DFT results

At the DFT-HSE06 level, a V_O–F complex near the o-Hf0.5Zr0.5O2(100)/a-SiO2 interface (0.3 Å from interface 2, on the orthorhombic Hf0.5Zr0.5O2 side) (remark: one site in one model; the defect moves or rebonds away from this site; includes a wider rearrangement of the stack; not checked against measurements) shows a passivation reaction energy (negative if exothermic) exchanging atoms with F2 molecules (Fermi level at mid-gap of orthorhombic Hf0.5Zr0.5O2) of -3.67 eV and a passivation reaction energy (negative if exothermic) from HF, releasing 1/2 H2 (Fermi level at mid-gap of orthorhombic Hf0.5Zr0.5O2) of -0.76 eV.

According to DFT-r2SCAN, an O atom (bonded to 1 In, 1 Ga and 1 Zn; 2.54 Å from the defect) at interstitial H (charge -1; as H on metal; nearest metals Zn at 1.6 Å, In at 2.2 Å, Zn at 2.6 Å, Ga at 2.7 Å and Ga at 3.1 Å) in amorphous indium gallium zinc oxide with an atomic ratio of In:Ga:Zn = 1:3:6 (remark: such values missed their lab check; a learned potential made the glass; usually not the lowest form at this charge; includes a lasting rearrangement of the glass) has a quadrupole coupling C_Q of ¹⁷O of 5.53 MHz and a field-gradient asymmetry η of 0.73.

At the DFT-HSE06 level, interstitial H near the interface of amorphous Al2O3 on amorphous SiO2 (4.3 Å into the amorphous SiO2 from interface 2, bonded to 1 O at charge +1, bonded to 1 Si at charge -1, Fermi level at the VBM of amorphous Al2O3, against H2 molecules) (remark: one site in one model; not checked against measurements) shows a formation energy (charge -1) of 5.54 eV.

At the RPBE ΔSCF on r²SCAN+rVV10 geometries level, a surface Rh atom (bonded to 9 Rh, and to Si of the adsorbate; 0.1 Å above the adsorbate-free surface's top heavy atom; one of 2 alike) beside reacted SiH2 (split into SiH (on Rh) and H (on Rh)) on uncovered (111) face of rhodium (coverage 1.01 × 10¹⁴ cm⁻²) (remark: its lab check passed, but had no case like this; other products may be lower) shows a core-level Rh 3d5/2 binding energy (from the Fermi level, calibrated to one measured line) of 306.93 eV and a core-level Rh 3d5/2 binding-energy shift (relative to the substrate's own line) of -0.29 eV.

According to transition-state theory on r²SCAN+rVV10, the reaction Al-N + H2 → Al-H + H-N of one molecule with one Al-N bond in vitreous Al3O3N (cleavage of one 2.04 Å bond chosen for a low-lying transition state, between an attacked Al bonded to 1 O and 3 N and a leaving N bonded to 4 Al at 107°, 110° and 112° to the cleaved bond) (remark: not checked against measurements; a learned potential made the glass; other bonds change too; the search is unsure in glasses with a metal; no tunnelling or back reaction) has a log10 of the rate constant in s⁻¹ (once the molecule is beside the bond, 400 °C) of 8.2, a log10 of the rate per bond in s⁻¹ (in equilibrium with the gas at 1 bar, 400 °C) of -3.6, a log10 of the rate constant in s⁻¹ (once the molecule is beside the bond, 900 °C) of 10.0 and a log10 of the rate per bond in s⁻¹ (in equilibrium with the gas at 1 bar, 900 °C) of 0.8.

According to DFT-HSE06, a near-interface O vacancy with added NH, for a-ZrO2 on a-Al2O3 (z = 0.1 Å into amorphous Al2O3, with z = 0 at interface 1) (remark: one site in one model; this method missed its lab check) has an isotropic N-14 hyperfine coupling of the atom with the most spin (charge state +1) of 31.2 MHz.

At the PW6B95-D3(BJ)//ωB97X-D3(BJ) level, the reactant complex of the gas-phase ligand exchange Nb((CH3)3CN)(N(CH3)2)3 + BCl3 → Nb((CH3)3CN)(N(CH3)2)2Cl + BCl2N(CH3)2 (multiplicity = 1) (remark: not checked against measurements) shows an enthalpy at 298 K relative to the separated reactants of -171.2 kJ/mol.

At the r²SCAN+rVV10 level, the reaction Ga(C2H5)3(g) + NH2* → NH(Ga(C2H5)2)* + C2H6(g) (exchange with a surface group; the two bonds swap partners) at a surface Al atom on otherwise unpassivated AlN(10-10) surface (neighbouring N site occupied by H, cell area 1.23 nm²) (remark: crowded by its periodic images) shows a Bader charge of the reacting N atom at the transition state of -1.64 e, a Bader charge of the reacting H atom at the transition state of 0.35 e, a Bader charge of the reacting Ga atom at the transition state of 1.43 e and a Bader charge of the reacting C atom at the transition state of -0.36 e.

According to DFT-r2SCAN, the iridium oxide IrO2 (P4_2/mnm, #136) (rutile structure, shear on the (110) plane in the [001] direction, remaining stresses relaxed to zero) (remark: past the first instability in r2SCAN) has a distance between the Ir-O neighbours that the load stretches most (at 31.5% shear strain) of 2.144 Å, a distance between the Ir-O neighbours that the load stretches most (at 33.9% shear strain) of 2.187 Å, a distance between the Ir-O neighbours that the load stretches most (at 35% shear strain) of 2.213 Å, a distance between the Ir-O neighbours that the load stretches most (at 36.8% shear strain) of 2.265 Å and a distance between the Ir-O neighbours that the load stretches most (at 38.5% shear strain) of 3.125 Å.

At the optB88-vdW//rev-vdW-DF2 level, the reaction CH3CHCH3* → CH3CCH3* + H* on Al/Cu-terminated η2-CuAl(001) (axes b < c < a) (remark: not checked against measurements) shows a reaction energy (each species adsorbed separately) of 0.57 eV.

At the DFT-PBEsol level, Be-doped polar orthorhombic HfO2 (Pca2₁) with Be on 3.12% of cation sites and charge-compensating vacancies on 1.56% of O sites (Hf31BeO63 SQS (one configuration), (001) film strained biaxially by 0%, collective polarization reversal, anions crossing the cation planes, Pbcm-mediated) (remark: the same calculation in r2SCAN+rVV10 missed its lab check; real films switch at far lower fields) shows an intrinsic coercive field from the path's steepest slope (forward) of 25.3 MV/cm and an intrinsic coercive field from the path's steepest slope (backward) of 17.6 MV/cm.

According to rev-vdW-DF2, CH3CH2C(a) → CH3CHC(a) + H(a) on the Al-terminated (10-11) face of Ni2Al3 (remark: this method missed its lab check) has an activation barrier from the adsorbed reactant of 1.11 eV.